Simulation summary

clean Si-Co-Si trilayer-terminated CoSi2(111), surface Si atom (bonded to 3 Co and 3 Si, and to O of the adsorbate; 0.1 Å below the adsorbate-free surface's top heavy atom) beside intact adsorbed iPrOH, surface coverage 0.91 nm⁻² by r2SCAN+rVV10 -> length of the shortest silicon–cobalt bond 2.26 angstrom, longest Si–Co bond 2.28 angstrom, lower end of the Si–Si bond-length range 2.54 angstrom, max. Si-Si bond distance 2.58 angstrom, r(Si_surf–O_ads) 1.86 angstrom